## amorphous In-Ga oxide (In:Ga = 1:2), Ga atom (bonded to 4 O; 3.48 Å from the defect) at an O vacancy (charge +2; the missing O was bonded to 3 Ga; nearest metals Ga at 1.8 Å, Ga at 2.1 Å, Ga at 2.8 Å, In at 3.1 Å and Ga at 3.5 Å)
LAK on r2SCAN geometries results
remark: such values missed their lab check; a learned potential made the glass
⁷¹Ga NMR quadrupolar coupling parameter C_Q: 19.9 MHz

## sapphire (Al2O3), C_O-H_i complex, total spin moment of 0 μB in the +3 charge state and 1 μB in the +2 charge state, with a metastable structure in the +2 charge state
DD-r2SCAN results
remark: it has rearranged away from the named sites; one charge is never the lowest (negative U); such values missed their lab check
vertical emission energy for recombination of a conduction band electron with the defect in charge state +3: 2.02 eV
optical ionization energy (vertical) for electron detrapping from charge +2: 9.70 eV
vertical photoluminescence energy for hole capture at charge +2: 0.45 eV
vertical absorption energy for exciting a valence band electron to the defect at charge +3: 8.13 eV

## Si-I, Ga_Si-S_Si complex, charge 0, spin 1/2, about C3v symmetry, nucleus: S with 3 Si at 2.39 to 2.40 Å and 1 Ga at 2.59 Å, part of the defect, 2.39 Å from the atom with the most spin
PBEsol on HSE06 geometries results
remark: probably depends on the cell's size; the isotropic part lacks core polarization
isotropic component of the sulfur-33 hyperfine interaction: 188 MHz
anisotropic ³³S hyperfine parameter b (A∥ = a + 2b): 1.35 MHz

## a-In–Ga–Zn–O with cation ratio In:Ga:Zn = 3:1:2, O atom (neighbours Zn at 1.89 Å (which has 4 O), Zn at 1.97 Å (4 O), In at 2.35 Å (6 O), In at 2.40 Å (6 O)), pristine, quenched model 7, 1 eV broadening, energies calibrated against the measured ZnO peak
r2SCAN with a full core hole results
remark: not checked against measurements; a learned potential made the glass
absolute height of the 1st of 2 peaks in the oxygen K-edge absorption spectrum: 0.85 Mb
absolute height of the 2nd of 2 peaks in the oxygen K-edge absorption spectrum: 0.90 Mb

## anatase TiO2(001), initially bare, in which S has replaced 0.8 O nm⁻², periodic surface cell, 1.28 nm² in area
r2SCAN+rVV10 results
remark: from a provisional projection; the starting surface has a lower form
bond-averaged S-Ti ICOHP for added S atoms with Ti coordination number 2: -3.86 eV
avg. S-Ti bond order from ICOBI, added S on 2 Ti: 0.93

## hexagonal GaN, Cd_Ga-V_N complex, charge +1, spin 1/2, about Cs symmetry, nucleus: Ga with 3 N at 1.89 to 1.90 Å, 3.18 Å from the atom with the most spin, mean of 2 alike
HSE06 results
remark: this charge is never the stable one; the isotropic part lacks core polarization
isotropic hf interaction constant a of ⁶⁹Ga: 52.1 MHz
⁶⁹Ga anisotropic hyperfine parameter b (A∥ = a + 2b): 28.2 MHz

## an O vacancy with added H near the interface of amorphous Al2O3 on ZnO(11-20), 0.5 Å into the ZnO from interface 1
HISS results
remark: one site in one model; the passivant doesn't stay bonded at the defect; its depth differs with its charge; not checked against measurements
energy released on binding a free H atom when EF lies at the top of the ZnO valence band: 5.56 eV
energy released on binding a free H atom with the Fermi level in the middle of the ZnO band gap: 3.84 eV

## ZnTe (F-43m) with Li on 1.56% of the Zn sites (2.8×10²⁰ cm⁻³), periodic array of neutral dopants, at the undoped r2SCAN+rVV10 lattice, no spin-orbit coupling
TASK on r2SCAN geometries results
remark: not checked against measurements
valence-band shift ΔEv relative to the undoped crystal, aligned at the host cores: 0.029 eV
valence-band-edge spectral weight after doping: 98 %
lithium character of the valence band edge: 0.2 %
dopant-induced CB edge shift (host-core reference): 0.031 eV
retained spectral weight at the conduction band minimum (CBM): 96 %
Li character of the CBM: 0.0 %

## near-interfacial V_Ge center in a HfO2-on-Ge(001) stack, in Ge, d = 7.5 Å from interface 1 (top Ge(001) face/HfO2), site CN = 4 (Ge)
r2SCAN results
remark: one site in one model; one charge is only metastable; not converged with the cell's size; the same calculation in HSE06 missed its lab check
thermodynamic charge-state transition energy (-2/-3) from the top of the germanium valence band: 0.53 eV

## 4H-SiC, Se_C, 4H phase, q = +2, C lattice site with 4 C–Si distances of 1.89 Å
r2SCAN results
average partial charge from Bader analysis of 3 silicon atoms 2.2 Å away from the defect center: 2.69 e
net atomic charge from Bader analysis for one Si atom 2.3 Å from the center of the defect: 2.71 e
average partial charge from Bader analysis of 9 carbon atoms 3.1 Å away from the defect center: -2.73 e
average partial charge from Bader analysis of 3 carbon atoms 3.2 Å away from the defect center: -2.72 e
net atomic charge from Bader analysis for one Si atom 3.2 Å from the center of the defect: 2.73 e

## cubic Y2O3 (Ia-3), Ge on Y's site next to interstitial H, charge -1, spin 1/2, on the Y site with 6 O at a mean 2.28 Å, about C1 symmetry, nucleus: Y with 6 O at 2.13 to 2.37 Å, 3.42 Å from the atom with the most spin
HSE06 results
remark: this charge is never the stable one
Voronoi atomic spin population ρ: 0.038 electrons
atomic s spin population ρs (PAW sphere): 0.001 electrons
PAW-sphere p spin population of the atom: 0.007 electrons
d-orbital spin population in the atom's PAW sphere: 0.017 electrons
f-orbital spin population in the atom's PAW sphere: 0.002 electrons

## (111) superlattice composed of the perovskites SrZrO3 and BaZrO3, 1 and 1 cation planes in turn, stress-free, space group Pmn21, pseudocubic axes a ≤ b ≤ c
LDA results
remark: the same calculation in PBEsol on the r2SCAN+rVV10 structure missed its lab check
high-frequency dielectric constant along a: 4.79
b-axis optical permittivity: 4.82
electronic (ion-clamped) permittivity along c: 4.82